r2SCAN+rVV10 predicts that a B atom (bonded to 3 H, and to 3 Mo of the surface) of intact adsorbed BH3 on clean Mo(110) (coverage 0.89 per nm²) has a shortest B–H bond length of 1.26 angstrom, a maximum bond distance r_max(B–H) of 1.28 angstrom, a length of the B-Mo bond to the substrate of 2.29 angstrom and a vertical offset Δz from the highest non-H atom of the pre-adsorption surface of 1.6 angstrom.